Compound	Symmetry	Case	Theory	Substitution energy E$_{sub}$ [eV]
Zr3Ni	Cmcm	Zn substituting for Ni, 1 in 6	DFT (r2SCAN)	0.7